Computed values

Task: estimate the r²SCAN ΔSCF on r²SCAN+rVV10 geometries result for a C atom (in C6H16HfN2; bonded to 3 H and N; one of 2 alike) of the adsorbed product of the step O-H* + O-Hf(NEtMe)3* → (O)2Hf(NEtMe)2* + HNEtMe (earlier: Hf(NEtMe)4 binds at O-H and loses NEtMe as HNEtMe) on OH-terminated amorphous SiO₂ (4.1 OH nm⁻²) (coverage 0.69 per nm²) (remark: not checked against measurements; one small patch, and a learned potential made the glass; the surface is metastable, as it has a lower form; the product may have lower forms).
Answer: E_B(C 1s) − E_B(C 1s of C bonded to 3 H and one N in gaseous TEMAH) 0.22 eV, initial-state component of the C 1s XPS chemical shift relative to carbon bonded to 3 H and N in gaseous tetrakis(ethylmethylamido)hafnium 0.73 eV and final-state component of ΔBE(C 1s) vs. C bound to 3 H and N in Hf(NEtMe)4(g) -0.51 eV